Computed values

rev-vdW-DF2 gives a sheet of CdPb3O4 [P4mm] (1 layer) a directional harmonic mean hole mass ⟨1/m_h*⟩⁻¹ of 0.656 m_e.

PET-OMat-S+D3(BJ) (machine-learned potential) gives BiSbSeTe₂ [No. 160] an elastic modulus C44 of 31.37 GPa and a ν_H of 0.284.